DFT results

monoclinic O2Zr, interstitial Zr (Zr_i), ground-state configuration in each charge state / DD-r2SCAN (remark: not checked against measurements) / (+3/+2) charge transition level above the VBM: 4.12 eV / linear pressure coefficient of ε(+3/+2) − E_VBM: -19 meV/GPa / d[E_C − ε(+3/+2)]/dP: 21 meV/GPa
SiMe3Cl adsorbed on hydroxylated monoclinic HfO2(-111), with 2.3 terminal OH and 2.3 bridging OH per nm², molecular adsorption, coverage 0.76 nm⁻² / r2SCAN+rVV10 (remark: at best metastable, as a reacted form is lower in r2SCAN+rVV10) / shortest Cl(adsorbate)-Hf(surface) bond length: 2.85 Å / largest Δd(Si-Cl) on adsorption: 0.059 Å
gas-phase dissociative ionization e⁻ + GaMe(NMe2)2 → GaMe(NMe2) + NMe2⁺ + 2 e⁻ / PBE0-D3(BJ)//ωB97X-D3(BJ) (remark: not checked against measurements; a ground state's spin is unsure; the ion is taken intact, though it has a lower isomer) / thermodynamic energy threshold E_thr at 0 K: 11.72 eV
interstitial O at the coincidence interface of B20 CoSi(001) with Ta-terminated WC-type TaN(0001), most stable interstitial site, one solute atom per 1.54 nm², matched at 8:21 surface cells, rotated by 0°, TaN strained by -0.5% and -1.5% / r2SCAN meta-GGA (remark: not checked against measurements; an idealized interface, with no sites tried inside the TaN; may not be fully relaxed; the host has moments that may be an artifact; the interface was relaxed in a higher electronic state) / ΔE for moving the solute from an interstitial site in bulk CoSi to the segregation site (negative = downhill): -3.69 eV
bare RuAl(110), surface Ru atom (bonded to 6 Al and 4 Ru, and to 2 C of the adsorbate; 0.2 Å above the adsorbate-free surface's top heavy atom; one of 2 alike) beside intact adsorbed aniline, coverage 1.00 per nm² / r2SCAN on r2SCAN+rVV10 geometries / atoms-in-molecules (AIM) charge on Ru in the ground state: -1.41 e / Bader charge of Ru with the core hole (hole charge included): -1.33 e
pristine tungsten (110) substrate, C atom (bonded to 3 H and N; one of 4 alike) of intact adsorbed SiMe2(NMe2)2, 0.88 nm⁻² coverage / RPBE ΔSCF on r2SCAN+rVV10 geometries (remark: its lab check passed, but had no case like this; at best metastable, as a reacted form is lower) / C 1s core-level binding energy relative to E_F (calibrated against one experimental peak): 285.89 eV
reaction SiH4* + F* → SiH3* + HF* on Mo/Si-terminated tetragonal MoSi2(110) / harmonic transition-state theory on optB88-vdW//rev-vdW-DF2 (remark: the same calculation in rev-vdW-DF2 missed its lab check on barriers) / common logarithm of the rate constant of the forward reaction in s⁻¹ per site, at 200 °C and unit coverages: 0.6 / common logarithm of the rate constant of the forward reaction in s⁻¹ per site, at 300 °C and unit coverages: 2.7 / common logarithm of the rate constant of the forward reaction in s⁻¹ per site, at 400 °C and unit coverages: 4.2 / log10(k_rev/s⁻¹) at 300 °C, per site at unit coverages: 11.3
(001)-oriented TiO2/GeO2 superlattice in the rutile structure, 3 and 3 cation planes in turn, stress-free, space group Amm2, the ideal rutile cell's axes a ≤ b, single domain at 0 K and fixed strain / DFT-LDA (remark: the same calculation in r2SCAN+rVV10 missed its lab check; the cell is polar, so this may be a frozen ferroelectric's response; undoped rutile TiO2 comes out much too soft) / average static permittivity ⟨ε_s⟩: 37.3 / static permittivity ε_⊥ perpendicular to the layers: 25.4 / total (electronic + ionic) dielectric constant along a: 43.3 / static κ along the b axis: 43.3 / static dielectric tensor component ε_cc: 25.4
a-SiO2 (4.1 OH/nm²), reaction acetone → C3H6O* (in which the surface's O-Si bond parts), simulation cell cross-section 1.45 nm² / r2SCAN+rVV10 (remark: one patch of a glass that a learned potential made; the slab has a lower form) / C–O separation at the saddle point for the bond that forms: 1.89 Å / O–Si separation at the saddle point for the bond that forms: 1.80 Å / d_TS(O–Si) of the bond cleaved in the reaction: 1.94 Å / lower limit on the imaginary-mode wavenumber at the TS: 224 1/cm
hexagonal CdSe (space group P63mc), (0001) lamella of four cubic-stacked layers, both boundaries taken together / LDA on r2SCAN geometries / electron potential-energy step across the fault, towards the cation face: -0.076 eV
acetic acid adsorbed on a free monolayer of h-BN, molecular adsorption, coverage 0.74 nm⁻² / r2SCAN+rVV10 / substrate deformation energy E_def,sub: 0.01 eV / distortion energy of the adsorbate, E_dist,ads: 0.00 eV / interaction term of the adsorption energy, with adsorbate and surface in their deformed geometries: -0.33 eV / nonlocal dispersion component of E_ads: -0.19 eV
glassy phosphosilicate network of composition Si32P4O74 with 0.125 P atoms per Si, one HF molecule, diffusion bottleneck of a single cell, in an Si7P2O9 ring, centered 2.3 Å from the closest atom of the guest-free glass, closest contact d(H–O) = 1.70 Å / r2SCAN+rVV10 (remark: the glass is a bond-switching model) / jump length across the barrier: 3.8 Å / maximum net displacement of a glass atom in the jump over the barrier: 0.3 Å / activation energy for that single hop out of the shallower well (coarser computational settings): 0.13 eV / single-hop migration barrier from the deeper site (coarser settings): 0.37 eV
amorphous oxide with a metal composition of In:Ga:Zn = 3:1:1, In atom (bonded to 5 O and 1 H; to 5 O without the defect; 2.00 Å from the defect) at an O vacancy holding one H (charge -1; as H on metal; the missing O was bonded to 2 In and 1 Zn; nearest metals Ga at 1.1 Å, Zn at 1.8 Å, Zn at 2.0 Å, In at 3.3 Å and Zn at 3.4 Å) / r2SCAN meta-GGA (remark: such values missed their lab check, which had only other elements; a learned potential made the glass; it may ionize in a larger cell; metals trap two of the electrons, and in HSE06 such forms are almost never as stable as charge +1; the sign means little, as η is near 1) / ¹¹⁵In NMR quadrupolar coupling parameter C_Q: -133 MHz / electric field gradient asymmetry parameter: 0.97
ZnEt2 adsorbed on Ge(100)-(2×1), with one Cl on each dimer atom, coverage 0.78 per nm², intact / rev-vdW-DF2//r2SCAN+rVV10 (remark: not checked against measurements; at best metastable, as a reacted form is lower in r2SCAN+rVV10) / adsorption energy (negative if bound): -0.33 eV
clean (0001) surface of ruthenium, reaction Hf(NMe2)4 → C8H23HfN4* + H* (by C-H scission; Hf(NMe2)4 = tetrakis(dimethylamido)hafnium) at a full inhibitor layer of thiophene (bound by thiophene → C4H4S*; 2.5 per nm²), less one molecule per cell,, 1.57 nm² supercell, gas pressure 10 Pa / transition-state theory on rev-vdW-DF2//r2SCAN+rVV10 (remark: not checked against measurements; assumes that the H is carried off; with estimated vibrations) / common logarithm of the net per-site reaction rate in s⁻¹ at 150 °C, competition from other reactions ignored: 3.7 / common logarithm of the net per-site reaction rate in s⁻¹ at 250 °C, competition from other reactions ignored: 1.9 / common logarithm of the net per-site reaction rate in s⁻¹ at 350 °C, competition from other reactions ignored: 0.5
cleavage of the Si–C bond in Si(OH)3-C(SiH3)3 (model cluster for SiC or SiCO) by aqueous F⁻, 3 additional explicit water molecules, 1 M etchant, associative pathway, not the lowest path found / ωB97M-V/SMD//B3LYP-D4 (remark: this method missed its lab check) / ΔG‡(25 °C, largest rise from reactants or any earlier minimum): 79.1 kJ mol⁻¹
a-InGaZnO4 (6.9 OH/nm²), reaction [C4H9S]* + Ru(tmm)(CO)3 → [C4H9S]Ru(tmm)(CO)2* + CO (Ru(tmm)(CO)3 = tricarbonyl(trimethylenemethane)ruthenium) at a full inhibitor layer of butanethiol (bound by BuSH + OH* → C4H9S* + H2O; 5.2 per nm²), less one molecule per cell,, 1.16 nm² supercell, gas pressure 10 Pa / transition-state theory on HSE06-D3(BJ)//r2SCAN+rVV10 (remark: not checked against measurements; an unconfirmed saddle; one patch of a glass that a learned potential made; the separated products may be too high; the slab has a lower form; with estimated vibrations) / common logarithm of the net per-site reaction rate in s⁻¹ at 150 °C, competition from other reactions ignored: -23.3 / common logarithm of the net per-site reaction rate in s⁻¹ at 250 °C, competition from other reactions ignored: -19.0 / common logarithm of the net per-site reaction rate in s⁻¹ at 350 °C, competition from other reactions ignored: -16.1
hexagonal Ga2Y (space group P6/mmm), r2SCAN-relaxed structure / HSE06 hybrid DFT (remark: the lattice has imaginary phonons at 295 K in one or more functionals) / Sharvin conductance per unit area through the (0001) plane: 0.413 ×10¹⁵ S/m² / Sharvin conductance per unit area through the (10-10) plane: 0.497 ×10¹⁵ S/m² / Sharvin conductance per unit area through the (11-20) plane: 0.496 ×10¹⁵ S/m² / Sharvin conductance per unit area through the (10-11) plane: 0.482 ×10¹⁵ S/m²
two-atom system of uncharged Ge and In in free space, lowest electronic state found, head-on collision, vs. center-of-mass energy / scalar-relativistic ωB97M-V (remark: not checked against measurements) / distance of closest approach at 1 eV: 1.991 Å / distance of closest approach at 3 eV: 1.860 Å / distance of closest approach at 10 eV: 1.634 Å / distance of closest approach at 30 eV: 1.389 Å / distance of closest approach at 100 eV: 1.120 Å / distance of closest approach at 300 eV: 0.890 Å
gas-phase reaction InMe2(NHMe) → InHMe2 + HN=CH2 / transition-state theory on r2SCAN-D4//PBE0-D3(BJ) (remark: not checked against measurements; the saddle lies below the separated products) / log10(k∞/s⁻¹) at 200 °C: -1.5 / log10(k∞/s⁻¹) at 300 °C: 1.0 / log10(k∞/s⁻¹) at 400 °C: 2.8
N2O adsorbed on Si(100)-(2×1), with one F on each dimer atom, coverage 0.85 per nm², reacted: split into N2 (unbound) and O (on Si), 1 N-O bond opened / r2SCAN+rVV10 (remark: not checked against measurements; other products may be lower) / reactive adsorption energy from the gas (negative if exothermic): -5.30 eV
reaction 1/3 Rh(s) + HI(g) → 1/3 RhI3(s) + 1/2 H2(g) / r2SCAN+rVV10//rev-vdW-DF2 (remark: not checked against measurements) / ΔE_elec of reaction: -0.83 eV / reaction free energy at 200 °C with each gas at 1 bar: -0.35 eV / reaction free energy at 300 °C with each gas at 1 bar: -0.25 eV / reaction free energy at 400 °C with each gas at 1 bar: -0.16 eV
amorphous In-Zn-O with In:Zn = 1:2, Zn atom (neighbours O at 1.95, 2.00 and 2.06 Å; H at 1.60 Å; nearest metal Zn at 2.71 Å; 1.6 Å from the defect) at an O vacancy holding one H (charge -1; as H on metal; the missing O was bonded to 1 In and 3 Zn; nearest metals In at 1.9 Å, Zn at 1.9 Å, Zn at 2.3 Å, Zn at 2.4 Å and Zn at 3.6 Å) / HSE06 on r2SCAN geometries (remark: such values missed their lab check; a learned potential made the glass; it may ionize in a larger cell; metals trap two of the electrons, and in HSE06 such forms are almost never as stable as charge +1) / QCC C_Q for Zn-67: 22.8 MHz / electric field gradient asymmetry parameter: 0.65
the reaction cyclo[CH2CHCHCHCHCHCHCH]* + O* → cyclo[CCHCH2CHCHCHCHCH]* + OH* on Cu(111) / harmonic transition-state theory on rev-vdW-DF2 (remark: this method missed its lab check on barriers) / common logarithm of the rate constant of the forward reaction in s⁻¹ per site, at 200 °C and unit coverages: 4.2 / common logarithm of the rate constant of the forward reaction in s⁻¹ per site, at 300 °C and unit coverages: 5.8 / common logarithm of the rate constant of the forward reaction in s⁻¹ per site, at 400 °C and unit coverages: 6.9 / log10(k_rev/s⁻¹) at 300 °C, per site at unit coverages: 7.3